Simulation summary

When an ordered monolayer of the carboxylic acid C12H22O2 (R-COOH → RCOO* + ½ H2, R = undec-10-enyl) on bare Cu(100) (4.51 molecules per nm², 2 per cell) is calculated with rev-vdW-DF2 (remark: this kind of calculation missed its lab check; such tilts were far too large), the average chain tilt angle with respect to the surface normal is 35 °.